DFT results

Ti$_2$Co$_3$Ni$_2$Al$_3$ (#99) by DFT-PBEsol => magnetization M 0.04 Bohr magnetons per atom
Ti3VO8 (Immm), -1.5% biaxial strain in the (100) plane by DFT-PBEsol => magnetization M 0.08 Bohr magnetons per atom
WTi3O8 (Immm), +1.2% biaxial strain in the (001) plane by DFT-PBEsol => magnetization M 0.09 Bohr magnetons per atom
SrCuF$_4$ (#140) by DFT-HSE06 => magnetization M 0.17 Bohr magnetons per atom
CoPtNi$_2$Cu$_4$ (#107) by DFT-r2SCAN => magnetization M 0.36 Bohr magnetons per atom
MnCoPd$_2$Ni$_2$ (#10) by AM05 => magnetization M 1.18 Bohr magnetons per atom
Fe$_3$Mn$_2$Pt$_4$Au$_3$ (#10), cell parameters taken from Fe$_3$Mn$_2$Pt$_4$Ni$_3$ by DFT-r2SCAN => magnetization M 0.96 Bohr magnetons per atom
Mn$_4$CoAl$_5$ (#123) by DFT-r2SCAN => magnetization M 1.00 Bohr magnetons per atom
MgNbCo$_2$ (#225) by r2SCAN+SOC => magnetization M 0.26 Bohr magnetons per atom
CoBiO3 (Pm-3m) by r2SCAN+SOC => magnetization M 0.00 Bohr magnetons per atom
VSeTe (#164), cell parameters taken from MoSeTe by HSE06+D3(BJ) => magnetization M 0.35 Bohr magnetons per atom
Sc$_4$Co$_2$PdZn (#166), spin-polarized, FM by DFT-PBEsol => magnetization M 0.00 Bohr magnetons per atom
RuTaO$_4$ (#13) by DFT-r2SCAN => magnetization M 0.17 Bohr magnetons per atom
MnTaSe$_3$ (#11), pressure: 2 GPa by rVV10 => magnetization M 0.00 Bohr magnetons per atom
PuIr$_3$B$_2$ (#191) by MGGAC => magnetization M 0.87 Bohr magnetons per atom
NbWCo$_{10}$ (#149), pressure: 1.5 GPa by optPBE-vdW => magnetization M 0.82 Bohr magnetons per atom
NbVI$_6$ (#162), uniaxial [11-20] strain of -1.5% by rev-vdW-DF2 (remark: doubtful: the cell isn't fully relaxed) => magnetization M 0.37 Bohr magnetons per atom
MgMnSe$_2$ (#123) by r2SCAN+SOC (remark: not the ground state) => magnetization M 1.25 Bohr magnetons per atom
Pu4BiAs3 (Pm-3m) by DFT-r2SCAN => magnetization M 2.50 Bohr magnetons per atom
RuIr$_2$Co (#47), parallel spin configuration by DFT-PBEsol (remark: doubtful) => magnetization M 0.26 Bohr magnetons per atom
Mg$_2$CrAsO$_6$ (#63) by PBE+U => magnetization M 0.00 Bohr magnetons per atom
CoMn (#156) by DFT-r2SCAN => magnetization M 2.29 Bohr magnetons per atom
RbCuCoTe$_2$ (#119), cell parameters taken from RbCuMnTe$_2$ by DFT-r2SCAN => magnetization M 0.58 Bohr magnetons per atom
LaCmBr$_3$Cl$_3$ (#174), uniaxial [11-20] strain of +1.5% by MVS => magnetization M 0.88 Bohr magnetons per atom